DFT results

When CaSnSe2 (R-3m) is calculated with r2SCAN meta-GGA, the direction-averaged hole mass m$_{h}$ (harmonic mean) is 0.273 m0.
When MgScZn$_{2}$ (Fm$\bar{3}$m) is calculated with DFT-LDA, the average volume per atom is 16.3 Å^3/atom.
When ScNb$_{2}$Mo (Immm) is calculated with r²SCAN+SOC, the mean density of states in a window of roughly ±0.2 eV centred on E$_{F}$ is 1.236 states/eV per atom and the avg. Fermi velocity v$_{F}$ is 3.548 10⁵ m/s.
We ran WC on kesterite Li$_{2}$CuPS$_{4}$ and found that its average volume per atom is 18.6 Å^3/atom.